Calculated properties

Ge (Fd-3m) doped with 0.781 at.% substitutional Cd (3.4×10²⁰ cm⁻³), periodic charge-neutral doping, pristine r2SCAN lattice constants, SOC not included, using the L-valley conduction band edge; r²SCAN (remark: not checked against measurements); doping-induced valence band edge shift (aligned at the host cores): 0.195 eV; unfolded spectral weight of the valence band maximum: 75 %; Cd share of the VB edge: 5.7 %; CBM energy of the doped crystal relative to the pristine CBM, after alignment at the host cores: 0.036 eV; spectral weight retained by the conduction band edge: 96 %; atom-projected weight of Cd at the conduction band edge E_C: 0.2 %
P-site-doped GaP (F-43m) with 7.7×10²⁰ Ge atoms per cm³ (3.12% of that sublattice), periodically doped with neutral impurities, r2SCAN cell parameters from before doping, excluding SOC; LAK on r²SCAN geometries (remark: not checked against measurements); doping-induced valence band edge shift (aligned at the host cores): 0.221 eV; unfolded spectral weight of the valence band maximum: 82 %; Ge share of the VB edge: 11 %; CBM energy of the doped crystal relative to the pristine CBM, after alignment at the host cores: 0.048 eV; spectral weight retained by the conduction band edge: 99 %; atom-projected weight of Ge at the conduction band edge E_C: 0.6 %
2H-MoS2 (P63/mmc) with Br on 2.08% of the S sites (7.7×10²⁰ cm⁻³), bulk layered crystal, periodic array of neutral dopants, at the undoped r2SCAN+rVV10 lattice, site symmetry 3m, no spin-orbit coupling; HSE06 on r²SCAN+rVV10 geometries (remark: not checked against measurements; another form is close in energy, and other methods may prefer it; its carriers are neither clearly free nor bound); doping-induced valence band edge shift (aligned at the host cores): -0.021 eV; unfolded spectral weight of the valence band maximum: 99 %; Br share of the VB edge: 0.2 %; CBM energy of the doped crystal relative to the pristine CBM, after alignment at the host cores: -0.038 eV; spectral weight retained by the conduction band edge: 73 %; atom-projected weight of Br at the conduction band edge E_C: 1.1 %
3C-SiC (F-43m) at a substitutional Pb doping level of 7.6×10²⁰/cm³ (1.56% of C sites), periodically doped with neutral impurities, r2SCAN cell parameters from before doping, excluding SOC; HSE06 on r²SCAN geometries (remark: not checked against measurements); doping-induced valence band edge shift (aligned at the host cores): -0.134 eV; unfolded spectral weight of the valence band maximum: 85 %; Pb share of the VB edge: 1.0 %; CBM energy of the doped crystal relative to the pristine CBM, after alignment at the host cores: -0.032 eV; spectral weight retained by the conduction band edge: 97 %; atom-projected weight of Pb at the conduction band edge E_C: 2.0 %
Zn-site-doped ZnTe (F-43m) with 5.6×10²⁰ Cu atoms per cm³ (3.12% of that sublattice), without spin-orbit coupling, r2SCAN+rVV10 cell size and shape kept as before doping, periodically spaced neutral dopants; TASK on r²SCAN geometries (remark: not checked against measurements); doping-induced valence band edge shift (aligned at the host cores): 0.152 eV; unfolded spectral weight of the valence band maximum: 82 %; Cu share of the VB edge: 14 %; VBM exchange splitting ΔE_ex (minority − majority): 0.048 eV; CBM energy of the doped crystal relative to the pristine CBM, after alignment at the host cores: 0.021 eV; spectral weight retained by the conduction band edge: 98 %
Si-substituted AlN (P63mc, Al-site dopant fraction 1.39%, dopant density 6.7×10²⁰ cm⁻³), supercell with periodic neutral dopants, lattice constants from r2SCAN for the undoped host, m site, no spin-orbit; LAK on r²SCAN geometries (remark: not checked against measurements; another form is close in energy, and other methods may prefer it); doping-induced valence band edge shift (aligned at the host cores): -0.010 eV; unfolded spectral weight of the valence band maximum: 98 %; Si share of the VB edge: 0.1 %; VBM exchange splitting ΔE_ex (minority − majority): 0.004 eV; CBM energy of the doped crystal relative to the pristine CBM, after alignment at the host cores: -0.003 eV; spectral weight retained by the conduction band edge: 89 %
ZnO (P63mc) with V on 2.78% of the Zn sites (1.2×10²¹ cm⁻³), periodic array of neutral dopants, at the undoped r2SCAN lattice, no spin-orbit coupling; r²SCAN (remark: not checked against measurements); doping-induced valence band edge shift (aligned at the host cores): -0.034 eV; unfolded spectral weight of the valence band maximum: 87 %; V share of the VB edge: 0.2 %; VBM exchange splitting ΔE_ex (minority − majority): 0.003 eV; CBM energy of the doped crystal relative to the pristine CBM, after alignment at the host cores: 0.003 eV; spectral weight retained by the conduction band edge: 99 %
GaSb (F-43m) with Bi on 3.12% of the Sb sites (5.5×10²⁰ cm⁻³), periodic array of neutral dopants, at the undoped r2SCAN+rVV10 lattice, no spin-orbit coupling; r²SCAN (remark: not checked against measurements); doping-induced valence band edge shift (aligned at the host cores): 0.018 eV; unfolded spectral weight of the valence band maximum: 100 %; Bi share of the VB edge: 2.5 %; CBM energy of the doped crystal relative to the pristine CBM, after alignment at the host cores: -0.026 eV; spectral weight retained by the conduction band edge: 100 %; atom-projected weight of Bi at the conduction band edge E_C: 2.2 %
AlN (P63mc) with Te on 1.39% of the N sites (6.7×10²⁰ cm⁻³), periodic array of neutral dopants, at the undoped r2SCAN lattice, site symmetry m, no spin-orbit coupling; LAK on r²SCAN geometries (remark: not checked against measurements); doping-induced valence band edge shift (aligned at the host cores): -0.106 eV; unfolded spectral weight of the valence band maximum: 79 %; Te share of the VB edge: 2.7 %; VBM exchange splitting ΔE_ex (minority − majority): 0.008 eV; CBM energy of the doped crystal relative to the pristine CBM, after alignment at the host cores: -0.024 eV; spectral weight retained by the conduction band edge: 79 %
Zn_In-substituted γ-InSe (R3m) at an Zn fraction of 3.12% on the In site, 5.3×10²⁰ cm⁻³, bulk van der Waals crystal, ordered neutral dopants on the site next to 3 Se and 1 In in the layer's lower half along z, lattice fixed at undoped-host r2SCAN+rVV10 values, 3m site, without spin-orbit coupling; TASK on r²SCAN+rVV10 geometries (remark: not checked against measurements; another form is close in energy, and other methods may prefer it); doping-induced valence band edge shift (aligned at the host cores): 0.101 eV; unfolded spectral weight of the valence band maximum: 93 %; Zn share of the VB edge: 2.1 %; CBM energy of the doped crystal relative to the pristine CBM, after alignment at the host cores: 0.055 eV; spectral weight retained by the conduction band edge: 98 %; atom-projected weight of Zn at the conduction band edge E_C: 0.5 %
S-doped 2H-MoSe2 (P63/mmc) with 2.08% of Se sites substituted (6.7×10²⁰ cm⁻³), non-SOC calculation, bulk layered phase, ordered array of charge-neutral dopants, undoped lattice constants from r2SCAN+rVV10; TASK on r²SCAN+rVV10 geometries (remark: not checked against measurements); doping-induced valence band edge shift (aligned at the host cores): 0.006 eV; unfolded spectral weight of the valence band maximum: 100 %; S share of the VB edge: 0.7 %; CBM energy of the doped crystal relative to the pristine CBM, after alignment at the host cores: 0.008 eV; spectral weight retained by the conduction band edge: 98 %; atom-projected weight of S at the conduction band edge E_C: 0.3 %
Cl-doped 2H-MoSe2 (P63/mmc) with 1% of Se sites substituted (3.2×10²⁰ cm⁻³), bulk layered host, neutral dopants in periodic supercell geometry, lattice held at undoped r2SCAN+rVV10 values, site sym. 3m, w/o SOC; r²SCAN on r²SCAN+rVV10 geometries (remark: not checked against measurements; another form is close in energy, and other methods may prefer it); doping-induced valence band edge shift (aligned at the host cores): -0.012 eV; unfolded spectral weight of the valence band maximum: 99 %; Cl share of the VB edge: 0.1 %; VBM exchange splitting ΔE_ex (minority − majority): 0.006 eV; CBM energy of the doped crystal relative to the pristine CBM, after alignment at the host cores: -0.036 eV; spectral weight retained by the conduction band edge: 84 %
F-43m phase of ZnTe with Cl-for-Te substitution at 6.25% of the Te positions (doping level 1.1×10²¹ cm⁻³), without spin-orbit coupling, r2SCAN+rVV10 cell size and shape kept as before doping, periodically spaced neutral dopants; TASK on r²SCAN geometries (remark: not checked against measurements); doping-induced valence band edge shift (aligned at the host cores): -0.144 eV; unfolded spectral weight of the valence band maximum: 91 %; Cl share of the VB edge: 0.8 %; CBM energy of the doped crystal relative to the pristine CBM, after alignment at the host cores: -0.402 eV; spectral weight retained by the conduction band edge: 83 %; atom-projected weight of Cl at the conduction band edge E_C: 4.1 %
B-site-doped BAs (F-43m) with 5.7×10²⁰ Si atoms per cm³ (1.56% of that sublattice), periodically doped with neutral impurities, r2SCAN cell parameters from before doping, excluding SOC; HSE06 on r²SCAN geometries (remark: not checked against measurements); doping-induced valence band edge shift (aligned at the host cores): -0.025 eV; unfolded spectral weight of the valence band maximum: 100 %; Si share of the VB edge: 0.5 %; CBM energy of the doped crystal relative to the pristine CBM, after alignment at the host cores: -0.086 eV; spectral weight retained by the conduction band edge: 98 %; atom-projected weight of Si at the conduction band edge E_C: 2.7 %
Al-site-doped AlAs (F-43m) with 6.8×10²⁰ Sn atoms per cm³ (3.12% of that sublattice), periodically doped with neutral impurities, r2SCAN cell parameters from before doping, excluding SOC; HSE06 on r²SCAN geometries (remark: not checked against measurements; its carriers are neither clearly free nor bound); doping-induced valence band edge shift (aligned at the host cores): -0.019 eV; unfolded spectral weight of the valence band maximum: 99 %; Sn share of the VB edge: 1.2 %; CBM energy of the doped crystal relative to the pristine CBM, after alignment at the host cores: -0.043 eV; spectral weight retained by the conduction band edge: 99 %; atom-projected weight of Sn at the conduction band edge E_C: 4.4 %
heavily molybdenum-doped ZnO (P63mc, 6.25% of the zinc replaced, 2.6×10²¹ dopant atoms/cm³), supercell with periodic neutral dopants, lattice constants from r2SCAN for the undoped host, m site, no spin-orbit; HSE06 on r²SCAN geometries (remark: not checked against measurements; another form is close in energy, and other methods may prefer it); doping-induced valence band edge shift (aligned at the host cores): -0.052 eV; unfolded spectral weight of the valence band maximum: 68 %; Mo share of the VB edge: 0.3 %
Ga-site-doped GaSb (F-43m) with 5.5×10²⁰ Y atoms per cm³ (3.12% of that sublattice), periodic neutral doping, host r2SCAN-rVV10 lattice, site symmetry 3m, without spin-orbit coupling; TASK on r²SCAN geometries (remark: not checked against measurements; another form is close in energy, and other methods may prefer it); doping-induced valence band edge shift (aligned at the host cores): 0.057 eV; unfolded spectral weight of the valence band maximum: 94 %; Y share of the VB edge: 1.6 %; CBM energy of the doped crystal relative to the pristine CBM, after alignment at the host cores: 0.069 eV; spectral weight retained by the conduction band edge: 85 %; atom-projected weight of Y at the conduction band edge E_C: 0.5 %
Zn2SnO4 (P4122), with 6.25% of Zn replaced by Ge (1.5 × 10^21 cm^-3), ordered neutral dopants, site CN = 4 (O neighbors), undoped-host lattice (r2SCAN), site sym. 2, w/o SOC; TASK on r²SCAN geometries (remark: not checked against measurements; another form is close in energy, and other methods may prefer it); doping-induced valence band edge shift (aligned at the host cores): -0.021 eV; unfolded spectral weight of the valence band maximum: 97 %; Ge share of the VB edge: 0.1 %
F-43m phase of InP with Al-for-In substitution at 6.25% of the In positions (doping level 1.2×10²¹ cm⁻³), without spin-orbit coupling, r2SCAN+rVV10 cell size and shape kept as before doping, periodically spaced neutral dopants; LAK on r²SCAN geometries (remark: not checked against measurements); doping-induced valence band edge shift (aligned at the host cores): -0.041 eV; unfolded spectral weight of the valence band maximum: 97 %; Al share of the VB edge: 0.6 %; CBM energy of the doped crystal relative to the pristine CBM, after alignment at the host cores: 0.010 eV; spectral weight retained by the conduction band edge: 100 %; atom-projected weight of Al at the conduction band edge E_C: 1.7 %